{"formula": "Mg3CdZn4S8", "sg": "Pm", "xc": "MACE-MPA-0 (machine-learned potential)", "remark": "without LO-TO splitting", "top optical phonon [cm⁻¹]": 355}